Computed values

[ωB97X-D3(BJ)] transition state of the gas-phase ligand exchange Pt(CH3)3Cp + GeH4 → PtH(CH3)2Cp + GeH3CH3, on the singlet potential energy surface: r_Pt–C (breaking bond) = 2.17 angstrom, Mayer bond order for the Pt-C bond being cleaved = 0.75, r_Ge–H (breaking bond) = 1.85 angstrom, Mayer bond order for the Ge-H bond being cleaved = 0.33, interatomic distance R(Pt-H) of the incipient bond = 1.61 angstrom, Mayer bond order of the forming Pt-H bond = 0.53
[ωB97X-D3(BJ)] gas-phase ligand exchange Pt(CH3)3Cp + Zn(C2H5)2 → Pt(C2H5)(CH3)2Cp + Zn(C2H5)(CH3): new Pt–C bond length in the first product = 2.05 angstrom, Mayer's bond order for the new platinum-carbon bond in the first-listed product = 0.91, Hirshfeld charge of Pt in the first product = 0.49 e, interatomic distance R(Zn-C) of the newly created bond in the second product = 1.94 angstrom, Mayer bond order of the second product's new zinc–carbon bond = 1.01, charge on the zinc centre in the second product by Hirshfeld partitioning = 0.48 e
[ωB97X-D3(BJ)] product complex of the gas-phase silylation Pt(CH3)2(cod) + Si2Cl6 → Pt(SiCl3)(CH3)(cod) + SiCl3CH3, singlet; cod: 1,5-cyclooctadiene: scissile Pt–C bond distance = 5.61 angstrom, MBO of the Pt–C bond that breaks in the reaction = 0.00, length of the Si-Si bond cleaved in the reaction = 4.68 angstrom, Mayer bond order of the silicon–silicon bond that breaks during the reaction = 0.00, Pt–Si separation for the bond created by the reaction = 2.28 angstrom, MBO(Pt–Si) for the bond formed during the reaction = 0.95